Relaxed structures from a DFT study of B on Ga's site next to In on Ga's site in GaN (P63mc)

They can include metastable forms and reference structures, such as a clean host or a free molecule. Learned potentials proposed many of the starting structures, and made any amorphous part.

A periodic cell (BGa148InN150), relaxed in DD-r2SCAN (18.4% exact exchange):
300
Lattice="15.8551 0 0 -7.9275 13.7309 0 0 0 15.4707" pbc="T T T"
Ga 9.58 1.835 0
Ga 11.085 4.492 0.004
Ga 1.619 4.57 -0.001
Ga 4.767 4.574 0
Ga 7.921 4.574 0.002
Ga -3.183 7.348 0.001
Ga 3.172 7.326 -0.001
Ga 6.347 7.325 -0.001
Ga -4.765 10.079 0.002
Ga 1.602 10.097 -0.001
Ga 4.759 10.071 0
Ga -6.353 12.813 0.002
Ga -3.173 12.817 -0.001
Ga 0.011 12.822 0.002
Ga 3.216 12.86 0.005
Ga 6.289 12.874 -0.001
N 12.672 1.831 1.674
N -0.008 1.835 1.938
N 3.165 1.829 1.941
N 6.344 1.829 1.942
N 9.515 1.833 1.939
N 1.587 4.576 1.945
N 4.758 4.576 1.946
N 7.924 4.577 1.945
N 11.095 4.568 1.942
N -3.171 7.325 1.946
N -0.003 7.324 1.945
N 3.17 7.323 1.945
N 6.343 7.323 1.944
N 9.517 7.319 1.942
N -4.759 10.071 1.946
N -1.587 10.07 1.944
N 1.588 10.075 1.944
N 4.757 10.067 1.944
N 7.926 10.073 1.942
N -6.345 12.814 1.945
N -3.173 12.815 1.944
N 0 12.815 1.944
N 3.175 12.814 1.943
N 6.334 12.819 1.938
N -1.589 4.574 2.084
Ga 11.126 0.93 2.507
Ga 14.23 0.936 2.502
Ga 12.666 3.614 2.544
Ga 1.576 0.914 2.573
Ga 4.754 0.916 2.573
Ga 7.932 0.915 2.573
Ga 0.015 3.655 2.608
Ga 3.173 3.66 2.579
Ga 6.341 3.659 2.579
Ga 9.506 3.66 2.578
Ga -1.588 6.422 2.609
Ga 1.583 6.408 2.58
Ga 4.757 6.408 2.577
Ga 7.928 6.407 2.578
Ga 11.102 6.4 2.575
Ga -3.173 9.157 2.581
Ga 0.002 9.158 2.578
Ga 3.171 9.154 2.578
Ga 6.342 9.154 2.578
Ga 9.511 9.153 2.574
Ga -4.76 11.902 2.58
Ga -1.586 11.902 2.578
Ga 1.588 11.906 2.576
Ga 4.756 11.897 2.575
Ga 7.92 11.906 2.572
N 1.58 0.914 4.519
N 4.755 0.916 4.52
N 7.929 0.915 4.518
N 11.111 0.922 4.472
N 14.251 0.926 4.471
N 12.672 3.637 4.499
N 0.009 3.657 4.543
N 3.171 3.661 4.525
N 6.342 3.66 4.524
N 9.508 3.661 4.519
N -1.588 6.417 4.547
N 1.583 6.407 4.527
N 4.756 6.407 4.523
N 7.927 6.407 4.523
N 11.1 6.404 4.522
N -3.173 9.155 4.526
N 0.001 9.155 4.524
N 3.171 9.155 4.523
N 6.341 9.154 4.523
N 9.511 9.153 4.521
N -4.759 11.901 4.524
N -1.586 11.901 4.523
N 1.585 11.903 4.52
N 4.755 11.897 4.516
N 7.924 11.902 4.517
Ga -0.012 1.823 5.144
Ga 9.521 1.827 5.136
Ga -1.594 4.569 5.136
Ga 11.098 4.569 5.147
Ga 3.173 12.824 5.135
Ga 6.337 12.825 5.133
Ga 3.167 1.829 5.155
Ga 6.343 1.829 5.155
Ga 12.68 1.824 5.155
Ga 1.588 4.577 5.168
Ga 4.757 4.576 5.156
Ga 7.926 4.576 5.158
Ga -3.176 7.325 5.167
Ga 0.001 7.326 5.167
Ga 3.171 7.324 5.156
Ga 6.342 7.323 5.156
Ga 9.514 7.321 5.155
Ga -4.76 10.07 5.156
Ga -1.586 10.07 5.157
Ga 1.586 10.073 5.156
Ga 4.756 10.07 5.157
Ga 7.926 10.072 5.155
Ga -6.346 12.815 5.154
Ga -3.172 12.816 5.156
Ga 0 12.816 5.155
N -0.006 1.827 7.093
N 3.169 1.828 7.1
N 6.342 1.829 7.101
N 9.515 1.828 7.086
N 12.682 1.828 7.096
N -1.59 4.573 7.091
N 1.584 4.575 7.111
N 4.756 4.576 7.101
N 7.929 4.575 7.104
N 11.098 4.574 7.095
N -3.174 7.322 7.111
N -0.001 7.324 7.111
N 3.172 7.324 7.101
N 6.342 7.323 7.102
N 9.513 7.322 7.101
N -4.759 10.069 7.102
N -1.586 10.07 7.102
N 1.586 10.071 7.102
N 4.756 10.072 7.103
N 7.927 10.071 7.101
N -6.346 12.815 7.1
N -3.172 12.815 7.101
N 0 12.816 7.102
N 3.171 12.818 7.085
N 6.34 12.818 7.083
Ga 1.581 0.915 7.733
Ga 4.755 0.915 7.736
Ga 7.931 0.917 7.734
Ga 11.094 0.912 7.727
Ga 14.268 0.911 7.727
Ga -0.008 3.658 7.734
Ga 3.172 3.659 7.735
Ga 6.342 3.66 7.735
Ga 9.515 3.656 7.733
Ga 12.684 3.661 7.73
Ga -1.587 6.4 7.737
Ga 1.587 6.409 7.736
Ga 4.756 6.408 7.735
Ga 7.928 6.407 7.735
Ga 11.095 6.403 7.736
Ga -3.173 9.156 7.735
Ga 0 9.157 7.736
Ga 3.171 9.155 7.735
Ga 6.342 9.155 7.735
Ga 9.511 9.153 7.736
Ga -4.759 11.901 7.734
Ga -1.586 11.901 7.735
Ga 1.589 11.903 7.733
Ga 4.756 11.906 7.73
Ga 7.921 11.903 7.732
N 1.58 0.916 9.68
N 4.756 0.916 9.682
N 7.933 0.918 9.683
N 11.094 0.912 9.667
N 14.268 0.91 9.666
N -0.009 3.658 9.69
N 3.173 3.658 9.679
N 6.342 3.659 9.68
N 9.516 3.654 9.684
N 12.684 3.66 9.676
N -1.587 6.399 9.689
N 1.588 6.409 9.678
N 4.757 6.407 9.68
N 7.928 6.406 9.681
N 11.095 6.4 9.682
N -3.172 9.156 9.679
N 0 9.158 9.681
N 3.171 9.155 9.68
N 6.342 9.154 9.68
N 9.511 9.152 9.682
N -4.759 11.901 9.679
N -1.585 11.901 9.68
N 1.59 11.904 9.681
N 4.756 11.906 9.682
N 7.92 11.903 9.681
Ga -0.012 1.82 10.318
Ga 3.167 1.828 10.315
Ga 6.344 1.829 10.315
Ga 9.522 1.824 10.327
Ga 12.681 1.823 10.287
Ga -1.596 4.569 10.337
Ga 1.587 4.577 10.303
Ga 4.757 4.576 10.312
Ga 7.929 4.574 10.31
Ga 11.101 4.57 10.321
Ga -3.176 7.324 10.307
Ga 0.002 7.325 10.307
Ga 3.172 7.324 10.314
Ga 6.342 7.323 10.313
Ga 9.513 7.321 10.317
Ga -4.759 10.07 10.313
Ga -1.586 10.07 10.314
Ga 1.587 10.073 10.314
Ga 4.756 10.072 10.311
Ga 7.926 10.072 10.315
Ga -6.346 12.815 10.313
Ga -3.172 12.815 10.314
Ga 0.001 12.816 10.314
Ga 3.172 12.824 10.325
Ga 6.339 12.823 10.326
N 12.679 1.813 12.209
N 1.594 4.58 12.243
N -3.182 7.329 12.248
N 0.006 7.329 12.249
N -0.025 1.809 12.266
N 3.163 1.827 12.263
N 6.348 1.827 12.262
N 9.536 1.82 12.281
N -1.607 4.56 12.308
N 4.76 4.576 12.256
N 7.928 4.575 12.255
N 11.105 4.561 12.272
N 3.173 7.325 12.259
N 6.344 7.323 12.259
N 9.518 7.318 12.265
N -4.76 10.071 12.257
N -1.586 10.07 12.26
N 1.59 10.078 12.26
N 4.757 10.072 12.256
N 7.926 10.075 12.263
N -6.346 12.813 12.257
N -3.173 12.815 12.259
N 0.002 12.816 12.259
N 3.175 12.834 12.278
N 6.335 12.835 12.28
Ga 1.572 0.91 12.895
Ga 4.756 0.915 12.893
Ga 7.939 0.914 12.897
Ga 11.141 0.931 12.942
Ga 14.221 0.938 12.939
Ga 0.024 3.645 12.867
Ga 12.655 3.586 12.917
Ga 3.175 3.661 12.89
Ga 6.343 3.66 12.891
Ga 9.507 3.657 12.893
Ga -1.59 6.429 12.87
Ga 1.586 6.407 12.889
Ga 4.758 6.407 12.893
Ga 7.928 6.405 12.892
Ga 11.105 6.395 12.895
Ga -3.175 9.158 12.89
Ga 0.004 9.16 12.892
Ga 3.172 9.156 12.892
Ga 6.342 9.155 12.891
Ga 9.512 9.153 12.894
Ga -4.76 11.901 12.891
Ga -1.585 11.902 12.892
Ga 1.592 11.911 12.896
Ga 4.756 11.899 12.895
Ga 7.919 11.91 12.897
N 1.549 0.902 14.84
N 4.758 0.917 14.839
N 7.973 0.92 14.842
N 0.124 3.592 14.785
N 3.196 3.657 14.833
N 6.345 3.657 14.835
N 9.486 3.653 14.832
N 1.585 6.407 14.837
N 4.76 6.408 14.838
N 7.931 6.404 14.837
N 11.123 6.353 14.844
N -1.593 6.517 14.796
N -3.183 9.174 14.836
N 0.016 9.183 14.837
N 3.174 9.158 14.836
N 6.342 9.155 14.835
N 9.509 9.151 14.84
N -4.765 11.906 14.837
N -1.58 11.909 14.838
N 1.617 11.942 14.841
N 4.756 11.895 14.834
N 7.893 11.937 14.843
N 11.305 1.012 14.923
N 14.037 1.044 14.916
N 12.558 3.322 14.877
Ga -0.055 1.815 15.468
Ga 3.155 1.827 15.466
Ga 6.36 1.828 15.468
B 12.639 1.811 15.455
In -1.629 4.512 15.452
Ga 0.009 7.35 15.469
Ga 9.524 7.305 15.468
Ga -1.585 10.077 15.469
Ga 7.917 10.085 15.468

A periodic cell (BGa148InN150, charge +1, net moment 1 μB), relaxed in r2SCAN:
300
Lattice="15.919 0 0 -7.9595 13.7863 0 0 0 15.5531" pbc="T T T"
Ga 3.184 1.839 0.003
Ga 6.369 1.841 0
Ga 9.552 1.839 0.003
Ga 12.735 1.839 -0.001
Ga 1.593 4.594 0.001
Ga 4.776 4.595 -0.001
Ga 7.958 4.594 -0.001
Ga 11.143 4.594 0.004
Ga 3.186 7.352 0
Ga 6.366 7.351 0
Ga -4.777 10.108 0.007
Ga 4.775 10.111 0.001
Ga 6.365 12.87 0
N 9.55 7.341 1.944
N -1.575 10.112 1.879
N 7.949 10.114 1.945
N -6.378 12.875 1.939
N -0.002 1.842 1.951
N 3.19 1.833 1.959
N 6.371 1.836 1.953
N 9.548 1.835 1.959
N 12.734 1.841 1.953
N -1.591 4.595 1.95
N 1.593 4.6 1.958
N 4.777 4.594 1.954
N 7.959 4.591 1.952
N 11.144 4.601 1.961
N -3.176 7.356 1.955
N 0 7.363 1.961
N 3.183 7.354 1.954
N 6.367 7.352 1.954
N -4.764 10.105 1.989
N 1.588 10.111 1.957
N 4.767 10.111 1.956
N -3.162 12.863 1.951
N -0.004 12.858 1.962
N 3.184 12.869 1.951
N 6.365 12.869 1.954
Ga -3.135 9.194 2.528
Ga -0.007 9.203 2.543
Ga -1.587 11.92 2.549
Ga 1.588 0.925 2.59
Ga 4.785 0.917 2.593
Ga 7.957 0.915 2.595
Ga 11.145 0.921 2.591
Ga 14.326 0.921 2.592
Ga 0.001 3.676 2.591
Ga 3.186 3.676 2.593
Ga 6.368 3.674 2.591
Ga 9.551 3.677 2.593
Ga 12.736 3.677 2.592
Ga -1.586 6.424 2.584
Ga 1.594 6.438 2.594
Ga 4.775 6.432 2.592
Ga 7.956 6.427 2.59
Ga 11.145 6.442 2.593
Ga 3.18 9.189 2.593
Ga 6.359 9.19 2.591
Ga 9.527 9.175 2.569
Ga 4.776 11.95 2.592
Ga 7.957 11.95 2.59
Ga -4.781 11.98 2.56
Ga 1.601 11.953 2.586
N 1.584 0.941 4.542
N 4.812 0.88 4.548
N 11.142 0.919 4.543
N 14.325 0.923 4.546
N 0.001 3.683 4.543
N 3.182 3.676 4.547
N 6.366 3.663 4.545
N 9.556 3.675 4.549
N 12.737 3.684 4.545
N -1.57 6.419 4.535
N 4.763 6.435 4.545
N 7.949 6.414 4.544
N 1.558 6.479 4.548
N 9.469 9.132 4.505
N 3.121 9.199 4.548
N 6.334 9.19 4.545
N -2.793 9.275 4.524
N 4.771 11.949 4.545
N 7.961 11.948 4.545
N 1.598 11.951 4.537
N -4.776 12.087 4.489
N 7.941 0.858 4.551
N 11.187 6.495 4.552
N -0.209 9.344 4.568
N -1.577 11.627 4.571
B -1.53 10.09 4.674
Ga -0.004 1.849 5.185
Ga 3.195 1.824 5.178
Ga 6.375 1.828 5.188
Ga 9.544 1.821 5.181
Ga 12.732 1.843 5.184
Ga -1.586 4.589 5.187
Ga 1.584 4.612 5.18
Ga 4.775 4.593 5.184
Ga 7.954 4.584 5.186
Ga 11.154 4.615 5.181
Ga 6.36 7.35 5.183
Ga 9.534 7.331 5.187
Ga -3.094 7.383 5.182
Ga -0.044 7.407 5.177
Ga 3.173 7.36 5.186
In -4.687 10.104 5.168
Ga 1.531 10.137 5.183
Ga 4.743 10.112 5.182
Ga 7.932 10.106 5.182
Ga -3.151 12.818 5.179
Ga -0.014 12.785 5.181
Ga -6.382 12.9 5.185
Ga 3.186 12.873 5.186
Ga 6.365 12.869 5.183
N -0.001 1.841 7.137
N 3.186 1.834 7.131
N 6.369 1.836 7.138
N 9.55 1.836 7.132
N 12.734 1.841 7.136
N -1.592 4.601 7.138
N 1.591 4.598 7.131
N 4.776 4.594 7.136
N 7.958 4.592 7.138
N 11.144 4.601 7.132
N -3.18 7.366 7.13
N -0.001 7.364 7.126
N 3.182 7.354 7.136
N 6.366 7.352 7.136
N 9.548 7.352 7.14
N 1.584 10.109 7.13
N 4.768 10.112 7.133
N 7.955 10.109 7.136
N -6.364 12.866 7.139
N -3.178 12.858 7.128
N -0.009 12.858 7.128
N 3.179 12.867 7.137
N 6.367 12.868 7.136
N -4.776 10.104 7.281
N -1.596 10.106 7.408
Ga 1.59 0.922 7.777
Ga 4.775 0.922 7.771
Ga 7.961 0.92 7.77
Ga 11.143 0.921 7.776
Ga 14.326 0.921 7.776
Ga 0.001 3.678 7.777
Ga 3.184 3.676 7.77
Ga 6.366 3.676 7.778
Ga 9.551 3.676 7.771
Ga 12.734 3.678 7.776
Ga -1.589 6.434 7.781
Ga 1.594 6.431 7.77
Ga 4.775 6.432 7.776
Ga 7.954 6.429 7.779
Ga 11.14 6.434 7.772
Ga 0.039 9.17 7.803
Ga 3.185 9.191 7.773
Ga 6.36 9.19 7.775
Ga 9.525 9.181 7.809
Ga 1.591 11.949 7.779
Ga 4.775 11.949 7.776
Ga 7.958 11.948 7.778
Ga -4.779 11.963 7.814
Ga -1.594 11.989 7.807
Ga -3.212 9.158 7.854
N 1.591 0.921 9.73
N 4.775 0.918 9.725
N 7.961 0.918 9.723
N 11.143 0.92 9.728
N 14.326 0.92 9.728
N 0 3.678 9.728
N 3.183 3.676 9.724
N 6.366 3.675 9.73
N 9.551 3.676 9.725
N 12.734 3.678 9.728
N -1.592 6.434 9.73
N 1.59 6.433 9.723
N 4.774 6.433 9.728
N 7.958 6.432 9.731
N 11.144 6.435 9.728
N 3.182 9.192 9.725
N 6.363 9.191 9.728
N 1.591 11.949 9.728
N 4.774 11.948 9.728
N 7.959 11.948 9.732
N -3.184 9.181 9.791
N 0.007 9.187 9.754
N 9.539 9.186 9.755
N -4.777 11.959 9.757
N -1.593 11.955 9.757
Ga -0.002 1.84 10.368
Ga 3.183 1.84 10.367
Ga 6.368 1.838 10.366
Ga 9.552 1.84 10.367
Ga 12.735 1.839 10.368
Ga -1.592 4.591 10.369
Ga 1.593 4.594 10.367
Ga 4.774 4.595 10.367
Ga 7.959 4.593 10.368
Ga 11.141 4.594 10.367
Ga -3.185 7.334 10.392
Ga 0.002 7.341 10.377
Ga 9.548 7.347 10.379
Ga 3.183 7.352 10.366
Ga 6.365 7.352 10.368
Ga -4.791 10.115 10.384
Ga -1.587 10.111 10.39
Ga 1.603 10.115 10.376
Ga 4.775 10.111 10.367
Ga 7.949 10.111 10.379
Ga -6.376 12.874 10.38
Ga -3.191 12.878 10.389
Ga 0.01 12.875 10.377
Ga 3.187 12.87 10.368
Ga 6.366 12.869 10.367
N -0.001 1.839 12.321
N 3.184 1.839 12.32
N 6.368 1.837 12.32
N 9.551 1.839 12.32
N 12.734 1.839 12.321
N -1.592 4.595 12.322
N 1.593 4.596 12.32
N 4.775 4.595 12.321
N 7.96 4.594 12.321
N 11.142 4.594 12.32
N -3.184 7.346 12.337
N 0.001 7.348 12.325
N 3.183 7.353 12.32
N 6.366 7.352 12.321
N 9.551 7.35 12.331
N -4.781 10.112 12.334
N -1.59 10.111 12.338
N 1.596 10.113 12.325
N 4.774 10.11 12.32
N 7.955 10.11 12.331
N -6.37 12.869 12.331
N -3.186 12.87 12.335
N 0.005 12.87 12.325
N 3.184 12.868 12.322
N 6.365 12.869 12.32
Ga 1.591 0.924 12.961
Ga 4.775 0.926 12.964
Ga 7.961 0.924 12.962
Ga 11.143 0.921 12.96
Ga 14.326 0.92 12.959
Ga 0.001 3.676 12.959
Ga 3.184 3.677 12.961
Ga 6.367 3.677 12.959
Ga 9.551 3.676 12.961
Ga 12.734 3.676 12.96
Ga -1.589 6.428 12.966
Ga 1.596 6.43 12.962
Ga 4.775 6.432 12.959
Ga 7.955 6.431 12.96
Ga 11.139 6.427 12.967
Ga -3.19 9.188 12.958
Ga 0.009 9.187 12.954
Ga 3.188 9.189 12.961
Ga 6.363 9.189 12.962
Ga 9.546 9.19 12.968
Ga -4.78 11.95 12.97
Ga 4.776 11.949 12.96
Ga -1.589 11.956 12.955
Ga 1.596 11.951 12.963
Ga 7.954 11.95 12.962
N 1.593 0.924 14.913
N 4.776 0.921 14.917
N 7.961 0.919 14.917
N 11.143 0.921 14.914
N 14.326 0.92 14.913
N 0.002 3.678 14.913
N 3.184 3.676 14.916
N 6.367 3.675 14.912
N 9.552 3.676 14.916
N 12.734 3.678 14.915
N -1.588 6.434 14.921
N 1.593 6.433 14.917
N 4.775 6.433 14.913
N 7.956 6.431 14.913
N 11.144 6.431 14.918
N -3.189 9.188 14.913
N 0.011 9.186 14.904
N 3.184 9.19 14.915
N 6.363 9.189 14.915
N 9.551 9.191 14.925
N -4.775 11.947 14.928
N 1.592 11.949 14.919
N 4.775 11.948 14.914
N 7.955 11.95 14.912
N -1.587 11.956 14.904
Ga -3.184 7.348 15.544
Ga 9.548 7.346 15.547
Ga 0.004 7.352 15.548
Ga -1.585 10.112 15.493
Ga 1.596 10.11 15.546
Ga 7.952 10.113 15.548
Ga -6.376 12.873 15.543
Ga -3.177 12.871 15.543
Ga 0.002 12.87 15.55
Ga -0.001 1.84 15.551
Ga -1.591 4.591 15.55
Ga 3.188 12.87 15.55

A periodic cell (BGa148InN150), relaxed in r2SCAN:
300
Lattice="15.919 0 0 -7.9595 13.7863 0 0 0 15.5531" pbc="T T T"
Ga -0.056 1.822 -0.002
Ga 9.619 1.842 0.001
Ga 11.13 4.51 0.005
Ga 1.626 4.589 0
Ga 4.787 4.593 0.001
Ga 7.953 4.592 0.003
Ga 9.562 7.334 -0.001
Ga -3.196 7.379 0.002
Ga 0.01 7.38 -0.001
Ga 3.185 7.355 0
Ga 6.372 7.355 0
Ga -4.784 10.119 0.003
Ga -1.591 10.117 -0.001
Ga 1.609 10.138 0
Ga 4.779 10.111 0.001
Ga 7.949 10.126 -0.002
Ga -6.379 12.865 0.003
Ga -3.185 12.869 0
Ga 0.011 12.874 0.002
Ga 3.229 12.912 0.006
Ga 6.315 12.926 0
N 12.723 1.838 1.678
N -0.008 1.842 1.948
N 9.553 1.84 1.949
N 6.36 12.871 1.947
N 3.177 1.837 1.951
N 6.369 1.836 1.951
N 1.593 4.595 1.955
N 4.777 4.595 1.955
N 7.956 4.596 1.955
N 11.14 4.587 1.951
N 9.555 7.349 1.952
N -3.184 7.355 1.956
N -0.002 7.354 1.955
N 3.183 7.353 1.954
N 6.369 7.353 1.954
N -4.778 10.112 1.955
N -1.593 10.111 1.954
N 1.594 10.115 1.953
N 4.776 10.108 1.953
N 7.957 10.113 1.951
N -6.371 12.866 1.954
N -3.186 12.866 1.954
N 0 12.867 1.954
N 3.187 12.865 1.952
N -1.595 4.592 2.097
Ga 11.172 0.934 2.522
Ga 14.287 0.94 2.516
Ga 1.583 0.918 2.588
Ga 4.773 0.919 2.588
Ga 7.964 0.918 2.587
Ga 12.717 3.628 2.558
Ga 0.015 3.669 2.622
Ga 3.185 3.675 2.594
Ga 6.367 3.674 2.594
Ga 9.545 3.675 2.593
Ga -1.595 6.448 2.624
Ga 1.59 6.433 2.595
Ga 4.776 6.434 2.592
Ga 7.96 6.433 2.593
Ga 11.147 6.426 2.59
Ga -3.186 9.194 2.595
Ga 0.002 9.195 2.592
Ga 3.184 9.191 2.593
Ga 6.368 9.191 2.592
Ga 9.549 9.19 2.589
Ga -4.779 11.95 2.594
Ga -1.593 11.95 2.592
Ga 4.775 11.945 2.59
Ga 1.594 11.954 2.59
Ga 7.952 11.954 2.586
N 1.587 0.918 4.542
N 4.774 0.92 4.543
N 7.961 0.918 4.541
N 11.156 0.926 4.495
N 14.308 0.929 4.493
N 3.184 3.676 4.548
N 6.367 3.675 4.547
N 9.547 3.676 4.542
N 12.723 3.652 4.522
N 1.59 6.433 4.55
N 4.776 6.433 4.546
N 7.959 6.433 4.546
N 11.145 6.43 4.545
N -3.186 9.192 4.549
N 0.001 9.192 4.547
N 3.183 9.191 4.546
N 6.367 9.191 4.546
N 9.549 9.19 4.544
N -4.778 11.949 4.547
N -1.593 11.949 4.546
N 4.774 11.945 4.539
N 1.592 11.951 4.543
N 7.956 11.95 4.54
N 0.01 3.672 4.566
N -1.594 6.443 4.57
Ga -0.012 1.831 5.172
Ga 3.18 1.836 5.183
Ga 6.368 1.836 5.184
Ga 9.559 1.834 5.164
Ga 12.731 1.832 5.183
Ga -1.6 4.588 5.165
Ga 1.595 4.595 5.196
Ga 4.776 4.595 5.185
Ga 7.958 4.594 5.186
Ga 11.143 4.588 5.175
Ga -3.189 7.355 5.195
Ga 0.001 7.356 5.195
Ga 3.184 7.353 5.184
Ga 6.368 7.353 5.185
Ga 9.552 7.351 5.183
Ga -4.779 10.111 5.185
Ga -1.593 10.111 5.185
Ga 1.593 10.113 5.184
Ga 4.775 10.111 5.185
Ga 7.958 10.112 5.183
Ga -6.372 12.867 5.182
Ga -3.185 12.868 5.184
Ga 0 12.868 5.184
Ga 3.186 12.875 5.163
Ga 6.362 12.877 5.161
N -0.006 1.834 7.129
N 3.181 1.836 7.137
N 6.368 1.836 7.138
N 9.553 1.836 7.122
N 12.733 1.835 7.133
N -1.597 4.592 7.127
N 1.59 4.594 7.148
N 4.776 4.595 7.138
N 7.961 4.593 7.14
N 11.143 4.592 7.132
N -3.187 7.352 7.148
N -0.001 7.353 7.147
N 3.184 7.353 7.138
N 6.368 7.353 7.139
N 9.551 7.352 7.138
N -4.778 10.11 7.138
N -1.593 10.111 7.138
N 1.592 10.112 7.138
N 4.775 10.112 7.14
N 7.959 10.111 7.138
N -6.371 12.867 7.137
N -3.185 12.867 7.138
N 0 12.868 7.138
N 3.184 12.87 7.122
N 6.365 12.869 7.12
Ga 1.587 0.919 7.775
Ga 4.775 0.919 7.778
Ga 7.963 0.92 7.776
Ga 11.139 0.916 7.769
Ga 14.326 0.914 7.769
Ga -0.008 3.673 7.776
Ga 3.185 3.673 7.777
Ga 6.368 3.674 7.777
Ga 9.554 3.67 7.775
Ga 12.735 3.676 7.772
Ga -1.594 6.426 7.779
Ga 1.593 6.435 7.778
Ga 4.776 6.433 7.777
Ga 7.96 6.433 7.777
Ga 11.14 6.428 7.778
Ga -3.185 9.193 7.778
Ga 0 9.194 7.779
Ga 3.184 9.192 7.777
Ga 6.367 9.192 7.777
Ga 9.549 9.19 7.778
Ga -4.778 11.949 7.776
Ga -1.592 11.949 7.777
Ga 1.595 11.951 7.775
Ga 4.775 11.954 7.773
Ga 7.953 11.951 7.774
N 1.587 0.92 9.731
N 4.775 0.919 9.733
N 7.965 0.921 9.733
N 11.139 0.915 9.718
N 14.325 0.914 9.717
N -0.008 3.672 9.74
N 3.186 3.673 9.729
N 6.368 3.674 9.73
N 9.554 3.669 9.734
N 12.735 3.675 9.726
N -1.593 6.425 9.74
N 1.594 6.435 9.728
N 4.776 6.433 9.73
N 7.96 6.432 9.731
N 11.14 6.426 9.733
N -3.185 9.193 9.73
N 0 9.195 9.731
N 3.184 9.192 9.731
N 6.367 9.191 9.731
N 9.549 9.189 9.733
N -4.778 11.949 9.73
N -1.592 11.949 9.731
N 1.597 11.952 9.732
N 4.775 11.954 9.733
N 7.952 11.951 9.732
Ga 12.733 1.83 10.343
Ga -0.012 1.827 10.374
Ga 3.18 1.836 10.371
Ga 6.37 1.836 10.371
Ga 9.56 1.832 10.383
Ga -1.602 4.587 10.393
Ga 1.594 4.595 10.358
Ga 4.777 4.594 10.368
Ga 7.961 4.593 10.366
Ga 11.146 4.588 10.377
Ga -3.189 7.353 10.362
Ga 0.003 7.354 10.363
Ga 3.185 7.353 10.37
Ga 6.368 7.352 10.369
Ga 9.552 7.35 10.373
Ga -4.778 10.111 10.369
Ga -1.593 10.111 10.37
Ga 1.594 10.114 10.37
Ga 4.776 10.113 10.367
Ga 7.958 10.112 10.371
Ga -6.371 12.867 10.368
Ga -3.185 12.867 10.37
Ga 0.001 12.868 10.369
Ga 3.185 12.876 10.381
Ga 6.364 12.875 10.382
N -0.025 1.816 12.331
N 3.176 1.834 12.327
N 6.373 1.834 12.327
N 9.574 1.827 12.346
N 12.73 1.82 12.273
N 1.601 4.599 12.307
N 4.779 4.595 12.321
N 7.96 4.593 12.319
N 11.15 4.58 12.337
N 9.556 7.348 12.329
N -3.195 7.358 12.311
N 0.006 7.358 12.313
N 3.186 7.354 12.324
N 6.37 7.353 12.323
N -4.78 10.112 12.322
N -1.593 10.111 12.324
N 1.596 10.119 12.325
N 4.777 10.112 12.32
N 7.958 10.116 12.327
N -6.372 12.865 12.321
N -3.185 12.867 12.323
N 0.002 12.867 12.323
N 3.188 12.886 12.342
N 6.361 12.887 12.344
N -1.613 4.579 12.372
Ga 0.024 3.66 12.936
Ga -1.596 6.455 12.939
Ga 1.579 0.913 12.964
Ga 4.775 0.918 12.963
Ga 7.971 0.917 12.967
Ga 11.185 0.935 13.012
Ga 14.278 0.942 13.009
Ga 12.706 3.601 12.987
Ga 3.188 3.676 12.959
Ga 6.369 3.674 12.961
Ga 9.545 3.672 12.963
Ga 1.592 6.433 12.959
Ga 4.777 6.433 12.962
Ga 7.961 6.431 12.961
Ga 11.15 6.421 12.965
Ga -3.188 9.195 12.96
Ga 0.004 9.197 12.961
Ga 3.185 9.193 12.961
Ga 6.367 9.192 12.961
Ga 9.55 9.19 12.963
Ga -4.78 11.949 12.961
Ga 4.775 11.947 12.964
Ga -1.591 11.95 12.962
Ga 1.598 11.959 12.966
Ga 7.951 11.958 12.966
N 1.555 0.905 14.918
N 4.777 0.921 14.917
N 8.005 0.924 14.92
N 0.127 3.605 14.861
N 3.209 3.672 14.911
N 6.371 3.672 14.913
N 9.524 3.668 14.91
N 1.591 6.433 14.914
N 4.779 6.434 14.916
N 7.963 6.43 14.915
N 11.168 6.379 14.922
N -1.599 6.547 14.873
N -3.196 9.211 14.914
N 0.016 9.221 14.915
N 3.186 9.195 14.914
N 6.368 9.192 14.913
N 9.547 9.188 14.918
N 4.775 11.943 14.912
N -4.784 11.954 14.915
N -1.586 11.957 14.916
N 1.624 11.99 14.919
N 7.924 11.985 14.921
N 11.354 1.017 15.002
N 14.09 1.05 14.996
N 12.608 3.33 14.955
Ga 3.167 1.834 15.549
B 12.689 1.818 15.536
In -1.636 4.531 15.536
Ga 6.385 1.836 15.551
